Relaxed structures from a DFT study of these cases:
- an S vacancy with added 2 F near the interface of amorphous Al2O3 on monolayer MoS2
- an S vacancy near the interface of amorphous Al2O3 on monolayer MoS2

They can include metastable forms and reference structures, such as a clean host or a free molecule. Learned potentials proposed many of the starting structures, and made any amorphous part.

A periodic cell (Al60F2H8Mo16O94S31, charge -2), relaxed in r2SCAN+rVV10:
211
Lattice="12.6898 0 0 0 10.9897 0 0 0 19.6064" pbc="T T T"
S 5.254 10.073 1.438
S 3.614 1.805 1.506
S 6.801 1.812 1.524
S 3.613 7.269 1.523
S 8.374 10.02 1.544
S 1.987 10.06 1.466
S 0.38 1.809 1.598
S 9.947 1.801 1.559
S 11.531 4.55 1.568
S 1.996 4.554 1.558
S 5.205 4.56 1.552
S 8.363 4.55 1.574
S 6.749 7.244 1.579
S 0.458 7.252 1.561
S 9.934 7.275 1.586
S 11.499 10.016 1.569
Mo 3.632 9.175 2.886
Mo 5.206 0.874 3.047
Mo 2.017 0.878 3.053
Mo 8.356 0.869 3.096
Mo 11.521 0.86 3.121
Mo 0.419 3.626 3.136
Mo 3.607 3.616 3.084
Mo 6.781 3.611 3.117
Mo 9.949 3.634 3.128
Mo 2.071 6.356 3.12
Mo 5.133 6.353 3.132
Mo 8.341 6.36 3.144
Mo 11.551 6.37 3.125
Mo 0.445 9.114 3.078
Mo 6.76 9.125 3.075
Mo 9.94 9.114 3.132
F 3.592 6.813 4.54
S 3.614 1.762 4.608
S 2.102 9.973 4.55
S 5.124 9.981 4.583
S 0.446 1.76 4.668
S 6.761 1.761 4.657
S 9.937 1.785 4.659
S 2.031 4.523 4.665
S 5.18 4.513 4.664
S 8.352 4.526 4.697
S 11.537 4.561 4.678
S 0.494 7.299 4.663
S 6.709 7.312 4.68
S 9.951 7.284 4.685
S 8.331 10.028 4.663
S 11.558 10.014 4.67
H 2.607 10.856 6.746
H 8.198 7.068 6.806
F 3.423 8.748 6.809
H 8.892 1.4 6.989
O 11.392 3.299 7.27
H 3.275 2.165 7.423
O 2.297 2.432 7.498
O 2.261 10.767 7.642
O 11.524 6.337 7.719
O 8.444 6.86 7.72
O 0.538 8.618 7.713
O 10.464 9.023 7.735
O 9.413 1.373 7.794
O 4.836 1.997 7.786
O 12.344 0.497 7.87
Al 11.15 1.81 8.029
O 6.673 4.503 7.984
O 5.543 9.979 8.005
O 3.854 4.695 8.097
O 0.957 5.081 8.055
Al 2.268 8.965 8.056
Al 11.915 4.647 8.158
Al 10.168 7.403 8.194
Al 11.941 9.736 8.22
Al 0.626 6.871 8.29
Al 1.333 1.157 8.408
Al 5.284 3.572 8.41
O 2.45 7.176 8.419
Al 2.207 3.93 8.494
O 5.604 7.069 8.54
Al 5.545 0.601 8.569
Al 7.091 6.012 8.621
Al 3.939 6.344 8.72
O 7.028 1.258 9.225
Al 5.742 8.744 9.158
O 0.593 2.62 9.349
Al 8.778 1.478 9.502
O 10.729 1.876 9.785
O 2.279 0.884 9.923
O 11.539 4.585 9.904
O 10.041 7.065 9.9
O 2.074 9.334 9.907
O 0.079 7.156 9.981
O 12.044 9.868 10.028
O 5.365 3.434 10.229
O 2.76 3.692 10.169
O 9.381 10.951 10.222
O 4.951 0.36 10.309
O 7.544 6.153 10.337
O 6.958 9.191 10.356
O 3.847 6.15 10.516
O 4.499 8.764 10.504
Al 3.292 10.552 10.507
O 8.182 2.662 10.713
Al 11.89 2.967 10.724
Al 11.447 6.181 10.732
Al 11.119 0.191 10.834
Al 1.823 2.352 10.782
Al 0.536 8.683 10.814
Al 6.382 1.999 10.856
Al 4.067 4.45 11.138
Al 8.266 10.037 11.158
Al 8.916 7.102 11.334
O 12.48 1.179 11.462
Al 3.429 7.625 11.457
Al 5.667 10.018 11.577
Al 6.817 5.609 11.828
O 7.1 0.232 11.936
O 0.624 3.285 11.888
O 9.242 8.771 11.881
O 1.75 7.878 12.004
O 10.664 3.403 12.138
O 10.173 6.08 12.094
Al 8.914 3.183 12.175
O 3.821 10.268 12.234
O 12.534 5.687 12.288
O 2.59 1.732 12.37
O 5.304 4.984 12.395
O 12.083 8.429 12.355
O 5.925 2.307 12.612
O 2.9 4.425 12.647
O 10.579 10.808 12.564
O 7.714 4.342 12.728
O 7.721 6.818 12.765
Al 0.689 1.653 12.951
Al 1.042 4.497 13.139
Al 10.977 4.885 13.131
Al 0.484 7.172 13.123
O 4.043 7.255 13.14
O 6.177 9.118 13.052
Al 10.596 9.106 13.102
O 8.812 1.831 13.269
Al 3.074 0.05 13.588
Al 7.087 1.273 13.617
O 1.31 0.084 13.723
Al 10.315 1.079 13.736
Al 3.163 2.81 13.739
Al 6.058 3.824 13.763
Al 3.507 5.692 13.9
Al 4.86 8.557 14.029
Al 8.121 5.722 14.109
O 1.622 5.976 14.095
O 11.97 1.611 14.155
O 1.445 2.962 14.267
O 9.639 4.763 14.342
O 12.193 4.412 14.396
O 9.452 8.641 14.502
O 3.756 1.33 14.622
O 4.319 3.946 14.564
O 12.093 7.166 14.691
Al 7.494 9.162 14.738
O 3.615 9.659 14.75
O 6.574 5.262 14.815
O 6.962 10.917 14.782
O 6.852 2.616 14.855
O 11.668 9.779 14.908
Al 0.235 10.98 15.088
O 9.771 0.469 15.255
O 5.983 8.32 15.38
Al 12.576 2.873 15.455
O 3.768 6.076 15.648
Al 12.677 5.674 15.742
O 8.456 6.569 15.731
Al 10.092 7.174 15.796
Al 12.53 8.405 15.988
Al 9.865 4.374 16.089
O 1.146 9.633 16.091
Al 10.023 9.838 16.057
O 0.494 1.31 16.282
O 10.782 2.861 16.307
Al 2.883 9.624 16.341
Al 4.09 1.45 16.357
Al 4.276 4.483 16.4
O 8.234 9.636 16.429
O 10.957 5.714 16.453
Al 7.06 0.045 16.636
Al 6.967 2.779 16.62
O 0.618 4.167 16.597
Al 7.041 5.522 16.582
Al 9.834 1.425 16.727
O 0.96 7.007 16.65
O 3.308 2.973 16.77
O 8.288 4.153 16.824
O 10.896 8.385 16.791
O 5.727 1.331 16.887
Al 2.692 6.711 16.923
O 5.84 4.125 17.049
Al 5.534 8.131 17.073
O 3.008 0.227 17.156
O 8.138 1.464 17.163
O 3.625 8.245 17.186
O 10.548 0.016 17.521
Al 1.988 3.801 17.601
O 6.26 6.708 17.6
O 5.932 9.81 17.634
Al 1.388 0.816 17.69
O 2.958 5.228 17.831
H 11.344 10.861 18.074
H 5.442 10.218 18.358
O 1.563 2.382 18.593
O 0.326 10.791 18.577
H 0.597 10.256 19.327
H 1.012 2.381 19.407

A periodic cell (Al60F2H8Mo16O94S31, charge -2), relaxed in r2SCAN+rVV10:
211
Lattice="12.6898 0 0 0 10.9897 0 0 0 19.6064" pbc="T T T"
S 5.049 4.385 1.332
S 6.701 7.22 1.312
S 6.612 1.662 1.42
S 9.809 1.705 1.443
S 8.23 4.431 1.391
S 11.411 4.458 1.442
S 0.295 7.208 1.419
S 3.457 7.192 1.404
S 9.826 7.224 1.394
S 5.001 9.928 1.442
S 8.222 9.958 1.409
S 0.267 1.748 1.54
S 3.459 1.695 1.457
S 1.846 4.489 1.484
S 1.914 9.95 1.489
S 11.373 9.972 1.451
Mo 5.124 6.261 2.767
Mo 6.622 3.519 2.938
Mo 8.227 6.291 2.916
Mo 6.639 9.003 2.942
Mo 1.876 0.816 3.03
Mo 5.031 0.764 3.006
Mo 8.206 0.783 2.982
Mo 11.377 0.795 3.029
Mo 3.477 3.554 2.979
Mo 9.806 3.552 2.98
Mo 1.867 6.347 2.999
Mo 11.38 6.304 2.974
Mo 0.267 9.039 2.992
Mo 3.445 8.962 3.013
Mo 9.796 9.042 2.983
Mo 0.282 3.589 3.062
F 3.01 7.416 4.391
S 6.617 1.711 4.54
S 9.777 1.726 4.545
S 8.192 4.469 4.498
S 5.05 4.552 4.463
S 0.258 7.214 4.545
S 6.579 7.163 4.453
S 9.771 7.204 4.52
S 1.867 9.936 4.534
S 5.049 9.87 4.55
S 8.19 9.932 4.529
S 0.281 1.731 4.598
S 3.479 1.729 4.558
S 1.928 4.524 4.57
S 11.355 4.507 4.556
S 11.375 9.943 4.565
F 4.476 6.884 6.287
H 1.983 10.662 6.611
H 8.458 6.922 6.765
H 8.966 1.625 6.93
H 3.23 2.316 7.338
O 11.477 3.487 7.303
O 2.278 2.654 7.417
O 2.292 10.924 7.493
O 11.743 6.523 7.739
O 8.629 6.851 7.716
O 10.615 9.11 7.716
O 12.355 0.631 7.833
O 9.429 1.558 7.77
O 4.789 2.044 7.821
Al 4.187 6.563 7.9
O 0.796 8.889 7.923
O 6.759 4.561 7.997
O 4.005 4.802 8.003
Al 11.192 1.991 8.067
O 1.166 5.327 8.075
Al 12.11 4.821 8.172
Al 10.326 7.496 8.206
Al 1.333 1.338 8.277
Al 0.871 7.125 8.339
O 2.792 7.585 8.306
Al 12.05 9.865 8.265
Al 5.36 3.623 8.401
Al 2.406 4.155 8.42
Al 2.569 9.38 8.49
O 4.577 9.89 8.489
Al 7.215 6.078 8.614
O 5.761 7.167 8.585
Al 5.245 0.606 8.711
O 6.915 1.083 9.151
O 0.497 2.706 9.292
Al 8.661 1.43 9.412
Al 5.522 8.684 9.439
O 2.349 1.107 9.72
O 10.716 1.931 9.806
O 11.655 4.725 9.902
O 10.187 7.159 9.912
O 0.297 7.287 10.042
O 2.772 3.799 10.097
O 12.08 9.936 10.065
O 5.372 3.464 10.207
O 9.37 10.973 10.174
O 7.673 6.166 10.329
O 6.896 9.344 10.279
O 2.2 9.662 10.269
O 4.907 0.607 10.508
Al 1.757 2.509 10.636
O 3.741 6.191 10.606
O 8.083 2.571 10.665
Al 11.87 3.06 10.683
Al 11.115 0.256 10.808
Al 11.604 6.309 10.753
Al 6.263 1.966 10.855
Al 0.625 8.828 10.937
Al 3.192 0.159 10.959
O 4.673 8.618 10.97
Al 4.081 4.561 11.093
Al 8.245 10.065 11.113
Al 9.005 7.091 11.313
O 12.52 1.177 11.43
Al 3.456 7.533 11.637
O 0.627 3.31 11.838
Al 6.886 5.602 11.797
O 9.207 8.785 11.825
Al 5.679 9.951 11.79
O 7.115 0.154 12.044
O 2.614 1.681 12.136
Al 8.91 3.118 12.087
O 10.646 3.449 12.059
O 10.29 6.16 12.107
O 1.803 7.972 12.193
O 12.628 5.717 12.29
O 5.383 4.967 12.361
O 12.088 8.434 12.358
O 3.985 10.425 12.453
O 10.6 10.798 12.533
O 5.93 2.281 12.637
O 7.774 4.311 12.697
O 2.942 4.375 12.666
O 7.804 6.781 12.752
Al 0.747 1.613 12.885
Al 10.557 9.086 13.018
Al 1.081 4.466 13.115
Al 11.017 4.884 13.095
O 8.863 1.806 13.232
Al 0.505 7.192 13.166
O 6.275 9.015 13.222
O 4.052 7.153 13.361
Al 7.133 1.242 13.634
Al 3.244 2.721 13.626
O 1.416 0.049 13.715
Al 10.361 1.049 13.73
Al 6.136 3.813 13.712
Al 3.16 10.833 13.882
Al 3.465 5.601 14.024
O 12.039 1.557 14.12
Al 8.183 5.705 14.107
O 1.518 2.866 14.159
O 1.62 5.893 14.179
Al 4.965 8.401 14.192
O 12.246 4.353 14.335
O 9.706 4.762 14.324
O 4.392 3.872 14.524
O 9.513 8.648 14.479
O 3.748 1.3 14.68
O 12.145 7.168 14.706
O 6.926 2.611 14.844
O 6.63 5.245 14.827
Al 7.54 9.143 14.775
O 6.998 10.906 14.832
O 3.727 9.524 14.944
O 11.75 9.781 14.98
Al 0.314 10.967 15.081
O 9.816 0.45 15.247
Al 12.658 2.839 15.409
O 6.082 8.248 15.529
Al 0.123 5.654 15.688
O 8.547 6.553 15.723
O 3.714 5.877 15.829
Al 10.206 7.13 15.772
Al 12.599 8.402 16.027
Al 9.976 4.345 16.057
O 1.242 9.624 16.13
Al 10.094 9.811 16.05
O 0.588 1.295 16.256
O 10.871 2.82 16.276
Al 4.47 4.336 16.288
Al 4.134 1.437 16.423
O 11.075 5.67 16.421
O 8.305 9.62 16.447
O 0.741 4.126 16.508
Al 2.952 9.535 16.523
Al 7.077 2.749 16.609
Al 7.165 5.503 16.6
Al 7.125 0.017 16.672
Al 9.906 1.401 16.719
O 1.027 7.013 16.656
O 8.402 4.123 16.8
O 10.948 8.35 16.8
O 5.788 1.313 16.895
O 3.411 3.006 16.853
O 5.969 4.088 17.07
Al 2.708 6.627 17.126
O 3.071 0.201 17.23
O 8.212 1.439 17.177
Al 5.64 8.077 17.219
O 3.71 8.148 17.333
O 10.609 10.986 17.518
Al 1.423 0.795 17.694
Al 2.031 3.825 17.651
O 6.396 6.644 17.682
O 6.014 9.784 17.726
H 11.402 10.835 18.072
O 2.726 5.286 18.203
H 5.543 10.195 18.462
O 1.562 2.364 18.575
O 0.368 10.761 18.578
H 0.642 10.167 19.281
H 1.003 2.37 19.38

A periodic cell (Al60F2H8Mo16O94S31, charge -1, net moment 1 μB), relaxed in r2SCAN+rVV10:
211
Lattice="12.6898 0 0 0 10.9897 0 0 0 19.6064" pbc="T T T"
S 6.663 1.667 1.449
S 5.092 4.385 1.375
S 8.267 4.427 1.432
S 0.329 7.186 1.42
S 3.516 7.18 1.419
S 6.724 7.207 1.37
S 9.858 7.208 1.431
S 3.498 1.699 1.474
S 9.845 1.693 1.471
S 11.444 4.441 1.467
S 1.882 4.461 1.487
S 5.054 9.937 1.455
S 8.254 9.942 1.451
S 1.948 9.953 1.467
S 11.406 9.954 1.47
S 0.303 1.729 1.555
Mo 5.159 6.231 2.856
Mo 1.918 0.794 3.038
Mo 5.078 0.769 3.025
Mo 8.247 0.774 3.016
Mo 11.418 0.779 3.049
Mo 6.664 3.513 2.982
Mo 9.845 3.537 3.014
Mo 3.502 3.551 3.01
Mo 1.907 6.311 2.981
Mo 8.266 6.28 2.966
Mo 11.431 6.289 2.997
Mo 0.323 9.022 2.989
Mo 3.485 8.998 2.995
Mo 6.66 9.009 2.992
Mo 9.838 9.025 3.016
Mo 0.325 3.567 3.079
F 3.227 7.338 4.254
S 5.089 4.502 4.52
S 8.24 4.454 4.544
S 6.634 7.162 4.508
S 1.91 9.912 4.538
S 0.326 1.709 4.614
S 3.51 1.716 4.577
S 6.661 1.701 4.573
S 9.824 1.708 4.577
S 1.953 4.519 4.585
S 11.406 4.49 4.58
S 0.334 7.201 4.551
S 9.831 7.189 4.552
S 5.065 9.889 4.564
S 8.235 9.924 4.569
S 11.434 9.921 4.579
F 4.433 6.794 6.298
H 1.939 10.624 6.606
H 8.418 6.925 6.76
H 9.086 1.934 7.045
H 3.224 2.333 7.339
O 11.448 3.512 7.318
O 2.262 2.657 7.4
O 2.31 10.913 7.452
O 10.591 9.132 7.648
O 11.716 6.573 7.691
O 8.601 6.851 7.707
O 12.376 0.632 7.824
O 4.766 2.029 7.794
O 9.502 1.64 7.86
Al 4.155 6.529 7.936
O 0.791 8.903 7.877
O 6.715 4.553 7.988
O 3.952 4.772 8.043
Al 12.073 4.887 8.122
O 1.138 5.341 8.056
Al 1.359 1.315 8.247
Al 11.301 2.038 8.186
Al 10.294 7.532 8.184
Al 12.031 9.866 8.228
Al 0.87 7.148 8.323
O 2.775 7.586 8.29
Al 5.321 3.605 8.402
Al 2.339 4.134 8.46
Al 2.575 9.382 8.477
O 4.566 9.878 8.475
Al 7.189 6.067 8.609
O 5.739 7.159 8.575
Al 5.215 0.598 8.706
O 6.887 1.073 9.131
O 0.45 2.699 9.256
Al 8.614 1.411 9.412
Al 5.521 8.68 9.431
O 2.377 1.102 9.681
O 10.831 1.925 9.936
O 11.626 4.82 9.858
O 10.155 7.21 9.894
O 0.292 7.313 10.017
O 12.043 9.898 10.015
O 2.669 3.755 10.138
O 9.389 0.01 10.167
O 5.314 3.426 10.198
O 2.2 9.659 10.248
O 7.657 6.161 10.318
O 6.899 9.341 10.267
O 4.898 0.58 10.507
Al 1.657 2.406 10.648
O 3.702 6.169 10.577
O 8.059 2.572 10.652
Al 11.817 3.243 10.67
Al 11.214 0.27 10.82
Al 11.583 6.397 10.751
Al 6.232 1.952 10.856
Al 0.622 8.858 10.918
Al 3.176 0.15 10.961
O 4.676 8.594 10.962
Al 4.02 4.532 11.08
Al 8.25 10.088 11.089
Al 8.97 7.119 11.303
O 0.115 0.922 11.424
Al 3.443 7.518 11.619
O 0.532 3.247 11.843
Al 6.855 5.605 11.784
O 9.186 8.809 11.83
Al 5.674 9.943 11.783
O 7.107 0.159 12.03
O 10.601 3.528 12.034
O 2.621 1.667 12.149
Al 8.881 3.128 12.075
O 10.279 6.225 12.103
O 1.794 7.975 12.175
O 5.352 4.953 12.33
O 12.612 5.712 12.263
O 12.073 8.422 12.323
O 3.975 10.402 12.453
O 10.636 10.814 12.518
O 5.918 2.277 12.633
O 7.748 4.319 12.693
O 2.902 4.367 12.658
O 7.77 6.792 12.737
Al 0.779 1.543 12.915
Al 10.552 9.091 12.996
Al 1.046 4.439 13.096
Al 10.989 4.937 13.092
Al 0.5 7.188 13.142
O 8.864 1.815 13.223
O 6.258 9.018 13.226
O 4.034 7.138 13.351
Al 7.124 1.246 13.626
Al 3.236 2.716 13.617
Al 10.354 1.045 13.723
Al 6.119 3.817 13.693
O 1.447 0.032 13.808
Al 3.185 10.831 13.896
Al 3.428 5.595 14.017
O 12.035 1.546 14.106
Al 8.147 5.727 14.101
O 1.505 2.856 14.151
O 1.59 5.882 14.166
Al 4.945 8.388 14.186
O 12.22 4.354 14.315
O 9.682 4.806 14.315
O 4.376 3.878 14.503
O 9.517 8.653 14.473
O 3.768 1.306 14.681
O 12.136 7.173 14.683
O 6.915 2.62 14.836
O 6.6 5.253 14.824
Al 7.518 9.146 14.767
O 6.988 10.912 14.825
O 3.701 9.504 14.958
O 11.759 9.775 14.98
Al 0.299 10.976 15.121
O 9.811 0.441 15.236
Al 12.641 2.846 15.39
O 6.063 8.243 15.526
Al 0.114 5.659 15.661
O 8.514 6.577 15.718
O 3.685 5.867 15.832
Al 10.182 7.139 15.756
Al 9.963 4.358 16.039
Al 12.583 8.398 16.015
Al 10.083 9.807 16.039
O 10.852 2.829 16.245
O 0.559 1.316 16.273
Al 4.478 4.338 16.256
O 1.195 9.654 16.265
Al 4.131 1.449 16.425
O 11.062 5.682 16.403
O 8.294 9.623 16.441
O 0.727 4.133 16.487
Al 2.935 9.537 16.539
Al 7.072 2.761 16.599
Al 7.151 5.519 16.599
O 1.017 7.022 16.634
Al 7.118 0.026 16.662
Al 9.895 1.41 16.697
O 3.41 3.024 16.847
O 8.392 4.139 16.791
O 10.935 8.35 16.796
O 5.784 1.322 16.903
O 5.962 4.097 17.07
Al 2.688 6.625 17.127
O 3.069 0.211 17.235
O 8.206 1.449 17.165
Al 5.626 8.082 17.215
O 3.694 8.147 17.35
O 10.607 0.015 17.51
Al 2.017 3.833 17.628
Al 1.41 0.787 17.691
O 6.386 6.654 17.697
O 6.004 9.793 17.718
H 11.39 10.899 18.082
O 2.661 5.303 18.23
H 5.476 10.238 18.391
O 1.562 2.369 18.565
O 0.379 10.86 18.73
H 0.51 9.926 18.898
H 1.002 2.382 19.365

A periodic cell (Al60F2H8Mo16O94S31, charge -1, net moment 1 μB), relaxed in r2SCAN+rVV10:
211
Lattice="12.6898 0 0 0 10.9897 0 0 0 19.6064" pbc="T T T"
S 3.572 1.855 1.52
S 6.751 1.858 1.537
S 1.946 4.599 1.547
S 5.168 4.603 1.535
S 0.399 7.309 1.545
S 3.569 7.341 1.528
S 1.956 10.108 1.493
S 5.192 10.114 1.475
S 9.901 1.843 1.564
S 0.336 1.862 1.605
S 8.321 4.594 1.568
S 11.486 4.594 1.565
S 6.721 7.305 1.563
S 9.893 7.332 1.576
S 8.321 10.069 1.558
S 11.458 10.069 1.576
Mo 3.576 9.235 2.964
Mo 1.97 0.936 3.069
Mo 5.16 0.928 3.071
Mo 8.309 0.92 3.107
Mo 11.478 0.912 3.129
Mo 0.379 3.686 3.14
Mo 3.564 3.685 3.082
Mo 6.731 3.672 3.117
Mo 9.905 3.681 3.127
Mo 1.998 6.408 3.09
Mo 5.123 6.4 3.1
Mo 8.306 6.413 3.134
Mo 11.5 6.421 3.118
Mo 0.396 9.155 3.091
Mo 6.716 9.159 3.1
Mo 9.895 9.162 3.136
F 3.558 7.053 4.388
S 3.567 1.836 4.62
S 2.016 10.058 4.582
S 5.099 10.057 4.619
S 0.399 1.828 4.675
S 6.718 1.828 4.665
S 9.893 1.839 4.665
S 1.994 4.602 4.665
S 5.133 4.587 4.663
S 8.311 4.58 4.691
S 11.488 4.611 4.679
S 0.44 7.335 4.655
S 6.677 7.339 4.672
S 9.909 7.33 4.684
S 8.293 10.077 4.677
S 11.508 10.063 4.679
F 3.333 8.729 6.668
H 8.223 7.04 6.81
H 2.774 10.886 6.817
H 8.92 1.433 6.994
O 11.422 3.285 7.255
H 3.299 2.151 7.433
O 2.316 2.412 7.494
O 2.309 10.754 7.648
O 11.545 6.321 7.705
O 8.465 6.832 7.723
O 0.556 8.604 7.699
O 10.486 9.001 7.714
O 9.445 1.364 7.793
O 4.851 1.967 7.774
O 12.373 0.479 7.861
Al 11.187 1.802 8.04
O 6.677 4.483 7.965
Al 2.289 8.95 8.025
O 5.472 9.941 8.012
O 3.862 4.664 8.098
O 0.98 5.069 8.053
Al 11.937 4.633 8.159
Al 10.191 7.385 8.198
Al 11.958 9.718 8.219
Al 0.653 6.859 8.288
Al 1.358 1.136 8.413
Al 5.296 3.544 8.412
O 2.49 7.169 8.386
Al 2.21 3.9 8.509
O 5.615 7.044 8.538
Al 5.547 0.571 8.577
Al 7.104 5.985 8.623
Al 3.954 6.31 8.729
O 7.042 1.219 9.213
Al 5.741 8.715 9.17
O 0.612 2.608 9.339
Al 8.793 1.455 9.499
O 10.752 1.859 9.789
O 2.288 0.862 9.932
O 11.557 4.57 9.901
O 10.062 7.053 9.9
O 2.09 9.31 9.888
O 0.103 7.139 9.973
O 12.06 9.851 10.022
O 5.381 3.403 10.224
O 2.775 3.662 10.177
O 9.401 10.931 10.217
O 4.96 0.34 10.314
O 7.56 6.129 10.334
O 6.968 9.18 10.342
O 3.85 6.122 10.518
O 4.513 8.734 10.522
Al 3.301 10.526 10.508
O 8.191 2.636 10.706
Al 11.901 2.955 10.733
Al 11.468 6.167 10.735
Al 11.139 0.173 10.837
Al 1.831 2.327 10.793
Al 0.556 8.667 10.809
Al 6.395 1.965 10.859
Al 4.082 4.421 11.143
Al 8.277 10.021 11.149
Al 8.932 7.083 11.334
O 12.503 1.161 11.461
Al 3.444 7.595 11.469
Al 5.676 9.998 11.583
Al 6.833 5.587 11.828
O 7.11 0.215 11.929
O 0.636 3.268 11.89
O 9.249 8.755 11.877
O 1.765 7.864 12.004
O 10.674 3.386 12.137
O 10.189 6.065 12.091
Al 8.923 3.16 12.17
O 3.83 10.249 12.237
O 12.55 5.673 12.286
O 12.094 8.41 12.346
O 2.598 1.709 12.38
O 5.32 4.96 12.39
O 5.937 2.286 12.614
O 10.597 10.789 12.563
O 7.729 4.321 12.729
O 2.913 4.406 12.653
O 7.734 6.798 12.763
Al 0.702 1.634 12.96
Al 1.054 4.481 13.141
Al 10.986 4.869 13.132
Al 0.496 7.158 13.121
O 4.056 7.229 13.149
O 6.189 9.1 13.056
Al 10.605 9.084 13.092
O 8.823 1.81 13.265
Al 3.082 0.033 13.59
Al 7.099 1.255 13.62
O 1.321 0.065 13.74
Al 10.326 1.06 13.735
Al 3.174 2.792 13.744
Al 6.073 3.805 13.762
Al 3.513 5.672 13.91
Al 4.87 8.538 14.031
Al 8.132 5.707 14.111
O 1.632 5.96 14.101
O 11.981 1.593 14.16
O 1.455 2.946 14.272
O 9.651 4.753 14.344
O 12.204 4.399 14.394
O 9.468 8.626 14.503
O 3.766 1.311 14.628
O 4.335 3.928 14.567
O 12.111 7.158 14.69
Al 7.505 9.143 14.737
O 6.586 5.244 14.82
O 3.618 9.636 14.753
O 6.975 10.899 14.784
O 6.865 2.598 14.859
O 11.686 9.766 14.918
Al 0.239 10.978 15.1
O 9.783 0.453 15.256
O 5.994 8.298 15.381
Al 12.585 2.866 15.456
Al 0.002 5.667 15.736
O 3.776 6.051 15.661
O 8.465 6.558 15.733
Al 10.102 7.163 15.798
Al 12.54 8.398 15.987
Al 9.88 4.365 16.089
O 1.146 9.641 16.146
Al 10.035 9.824 16.057
O 0.504 1.307 16.292
O 10.795 2.85 16.309
Al 2.892 9.608 16.345
Al 4.106 1.437 16.358
Al 4.301 4.462 16.394
O 8.246 9.618 16.432
O 10.972 5.705 16.452
Al 7.077 0.03 16.634
Al 6.984 2.766 16.622
O 0.629 4.16 16.596
Al 7.058 5.511 16.586
Al 9.845 1.416 16.723
O 0.975 7.002 16.652
O 3.326 2.962 16.776
O 8.304 4.141 16.83
O 10.908 8.373 16.797
O 5.739 1.314 16.896
Al 2.704 6.694 16.931
O 5.857 4.112 17.061
Al 5.55 8.117 17.074
O 3.03 0.21 17.171
O 8.151 1.45 17.168
O 3.638 8.231 17.196
O 10.556 0.01 17.529
Al 1.999 3.791 17.592
O 6.279 6.697 17.613
O 5.949 9.799 17.641
Al 1.404 0.798 17.687
O 2.957 5.22 17.859
H 11.36 10.872 18.071
H 5.366 10.254 18.259
O 1.579 2.371 18.595
O 0.333 10.847 18.654
H 0.583 10.067 19.148
H 0.985 2.382 19.373
